Computed values

We ran r²SCAN on N on Ge's site next to Sn on Ge's site in diamond-cubic Ge [Fd-3m] (at the measured lattice, charge -1, atom: Ge with 1 N at 1.91 Å and 3 Ge at 2.44 to 2.55 Å, 1.9 Å from the defect) and found that its ground-state Bader charge of Ge is 0.52 e and its Bader charge difference Δq of Ge (defective minus pristine crystal) is 0.52 e.